Simulation summary

Q: What does LDA give for α-GaAsO₄ [No. 152] (biaxial ε∥ = -1.5%, (112̄0) plane)?
A: The computed minimum direct band gap is 2.973 eV.

Task: estimate the PBEsol result for BaY₂MnO₅ [No. 71] (ε_[100] = -0.8%, uniaxial).
Answer: unit-cell edge length a 3.727 Å, b-axis length 5.744 Å, unit-cell edge length c 11.46 Å, calculated density 6.095 g/cc, nearest-neighbor distance averaged over all atoms 2.206 Å and shortest Y–neighbor distance in the first coordination shell 2.223 Å

Q: What does SevenNet-l3i5 (machine-learned potential) give for KBiZr2O6 [Amm2] (remark: without LO-TO splitting)?
A: The highest Γ-point phonon frequency is 722 cm-1.

Task: estimate the PET-OMat-S (machine-learned potential) result for CuCo₂O₄ spinel (biaxial ε∥ = +1.6%, (001) plane).
Answer: strain-induced change in total energy 2.501 meV/atom and average in-plane normal stress (+ tensile, − compressive) 2.479 GPa